{"formula": "[TeO(OH)₂(H₂O)] in water", "case": "disphenoidal geometry, multiplicity 1", "xc": "B3LYP-D4/C-PCM with 12 explicit outer waters", "mean bond length from Te to oxo [Å]": 1.868, "mean bond length from Te to hydroxide [Å]": 1.979, "mean bond length from Te to water [Å]": 2.515, "number of hydrogen bonds donated to the outer waters": 4, "number of hydrogen bonds accepted from the outer waters": 4}